DFT results

According to r2SCAN on HSE06 geometries, the Si-vacancy pair (SiIn–VIn) in indium phosphide (InP) (charge -1, spin 1/2, about C1 symmetry, nucleus: P with 3 In at 2.51 to 2.53 Å, 3.95 Å from the atom with the most spin) (remark: the isotropic part lacks core polarization) has an isotropic component of the phosphorus-31 hyperfine tensor of 83.4 MHz and a dipolar ³¹P hyperfine coupling T (A∥ = A_iso + 2T) of 10.7 MHz.
According to r2SCAN on HSE06 geometries, Si substituting for P (SiP) in gallium phosphide (GaP) (charge 0, spin 1/2, about Cs symmetry, nucleus: P with 4 Ga at 2.36 to 2.37 Å, 3.88 Å from the atom with the most spin, mean of 2 alike) (remark: probably depends on the cell's size; sensitive to the k-mesh; the isotropic part lacks core polarization) has an isotropic component of the phosphorus-31 hyperfine tensor of 26.7 MHz and a dipolar ³¹P hyperfine coupling T (A∥ = A_iso + 2T) of 17.9 MHz.
According to PBEsol on HSE06 geometries, the P-H pair (P(Si)–H(i)) in 3C-SiC in F-43m (3C polytype, charge +1, spin 1/2, about C3v symmetry, nucleus: P with 1 H at 1.72 Å and 3 C at 1.77 Å, part of the defect and with the most spin) (remark: this charge is never the stable one; the isotropic part lacks core polarization; in a test radical the isotropic part was over 25% off the all-electron value) has an isotropic component of the phosphorus-31 hyperfine tensor of 241 MHz and a dipolar ³¹P hyperfine coupling T (A∥ = A_iso + 2T) of 139 MHz.